First-principles data

At the DFT (r2SCAN) level, a Zn atom (bonded to 5 O; 2.95 Å from the defect) at interstitial H (charge -1; as a hydroxyl; nearest metals Zn at 2.4 Å, Ga at 2.5 Å, In at 2.6 Å, In at 2.7 Å and Zn at 3.0 Å) in a-InGaZnO4 (cooling rate 3 K/ps) (remark: such values missed their lab check; a learned potential made the glass; it may ionize in a larger cell; metals trap two of the electrons, and in HSE06 such forms are almost never as stable as charge +1; includes a lasting rearrangement of the glass) shows a zinc-67 quadrupolar coupling C_Q of -27.3 MHz and a quadrupolar asymmetry parameter ηQ of 0.06.